{"compound": "Sn₂ZnO₃", "space_group": "Pmn2₁, #31", "system": "nanosheet, 1L nanosheet", "method": "r2SCAN meta-GGA", "ionization energy [eV]": 5.5}
{"compound": "NiO₂", "space_group": "P6₃mc, #186", "system": "nanosheet, 1L nanosheet", "method": "HSEsol", "ionization energy [eV]": 9.9}
{"compound": "CuBiSF₂", "space_group": "Cmcm, #63", "system": "(100) surface plane, 3.8 Å thin film", "method": "r2SCAN meta-GGA", "ionization energy [eV]": 5.7}
{"compound": "CuAl2Se3I", "space_group": "Cm", "system": "(010) surface, 5.8 Å film", "method": "r2SCAN meta-GGA", "ionization energy [eV]": 5.0}
{"compound": "K₂YO₆I", "space_group": "Fm3̄m, #225", "system": "(110) surface plane, 8.7 Å thin film", "method": "DFT (PBEsol)", "ionization energy [eV]": 5.5}
{"compound": "Pb4CdS5", "space_group": "I4/m", "system": "(001) surface, 8.8 Å film", "method": "MS-PBEl", "ionization energy [eV]": 4.6}
{"compound": "CdZn3S2Se2", "space_group": "Cm", "system": "(010) surface, 7.9 Å film", "method": "HSE06 hybrid DFT", "ionization energy [eV]": 6.5}
{"compound": "Sn₂STe", "space_group": "Pmc2₁, #26", "system": "(010) surface plane, 9.2 Å thin film", "method": "DFT (PBEsol)", "ionization energy [eV]": 4.9}
{"compound": "CuInSTe", "space_group": "Cc, #9", "system": "(010) surface plane, 4.1 Å thin film", "method": "HSE03", "ionization energy [eV]": 5.5}
{"compound": "Bi₂S₃", "space_group": "R3̄c, #167", "system": "(0001) surface plane, 6.2 Å thin film", "method": "DFT (PBEsol)", "ionization energy [eV]": 4.9}
{"compound": "InGaP2", "space_group": "Cm", "system": "(010) surface, 8.0 Å film", "method": "r2SCAN+SOC", "ionization energy [eV]": 5.5}
{"compound": "RbNiInCl₆", "space_group": "P312, #149", "system": "(112̄0) surface plane, 12.7 Å thin film", "method": "r2SCAN+rVV10", "ionization energy [eV]": 7.1}
{"compound": "RbScS₂", "system": "(112̄0) slab, thickness ~10 Å, Na replacing the outermost Rb atoms", "method": "DFT-LDA", "ionization energy [eV]": 5.0}
{"compound": "SrHSBr", "space_group": "P6₃mc, #186", "system": "(112̄0) surface plane, 11.7 Å thin film", "method": "HSE06 hybrid DFT", "ionization energy [eV]": 6.5}
{"compound": "alpha-TeO₂", "system": "(100) surface plane, 7.3 Å thin film", "method": "HSE06 hybrid DFT", "ionization energy [eV]": 6.5}
{"compound": "Cs₃H₂F", "space_group": "Immm, #71", "system": "(001) surface plane, 6.5 Å thin film", "method": "HSE06 hybrid DFT", "ionization energy [eV]": 3.4}
{"compound": "Mo2RuTe4", "space_group": "P-1", "system": "(001) surface, 14.1 Å film", "method": "HSE06 hybrid DFT", "ionization energy [eV]": 5.1}
{"compound": "MgMn₂O₈", "space_group": "P3̄m1, #164", "system": "nanosheet, 2-layer", "method": "r2SCAN+rVV10", "ionization energy [eV]": 8.7}
{"compound": "AmCl₃", "space_group": "P6₃/m, #176", "system": "(0001) surface plane, 4.1 Å thin film", "method": "r2SCAN meta-GGA", "ionization energy [eV]": 6.5}
{"compound": "CdSiN₂", "space_group": "Pna2₁, #33", "system": "(010) surface plane, 10.0 Å thin film", "method": "r2SCAN+SOC", "ionization energy [eV]": 5.7}
{"compound": "Ga₃AlAs₃Sb", "space_group": "R3m, #160", "system": "(112̄0) surface plane, 4.1 Å thin film", "method": "r2SCAN meta-GGA", "ionization energy [eV]": 5.5}
{"compound": "CsGaH4", "space_group": "Pnma", "system": "(100) surface, 9.9 Å film", "method": "HISS+SOC", "ionization energy [eV]": 7.3}
{"compound": "Pb₃Sn₂Se₅", "system": "(010) slab, slab thickness ca. 9 Å, Miller indices {100} referred to the underlying cubic lattice", "method": "DFT (PBEsol)", "ionization energy [eV]": 4.3}
{"compound": "CsRbCaCl₄", "system": "(100) slab, film thickness ~8 Å", "method": "r2SCAN meta-GGA", "ionization energy [eV]": 6.3}